Al(iPrAMD)I2 adsorbate on (110)-oriented CoAl with a mixed Al–Co outermost layer, iPr-amd: N,N'-diisopropylacetamidinate by rev-vdW-DF2 (remark: an adsorbate has partly split) => shortest Al–Co bond length between adsorbate and surface 2.42 Å, nearest-neighbor distance from adsorbate Al to surface Al 2.88 Å, shortest I–Co bond length between adsorbate and surface 2.55 Å, shortest I–Al bond length between adsorbate and surface 3.03 Å, internal Al-C bond length of the adsorbate 2.36 Å, longest intra-adsorbate C-C bond length 1.53 Å